Within Stillinger-Weber (force field), rhombohedral HgSSeZn in R3m is found to have a mean atomic volume of 23.8 Å^3/atom.

tetragonal BaHfO6Sc2 in P4/mmm was studied in DFT-PBE, where its mean atomic volume equals 13.1 Å^3/atom.

Within DFT-PBE, TaGeSi in P2 (at 8 GPa) is found to have a mean atomic volume of 14.9 Å^3/atom.

hexagonal MoN2Nb in P-6m2 (2.5 GPa) was studied in DFT-PBE, where its mean atomic volume equals 10.5 Å^3/atom.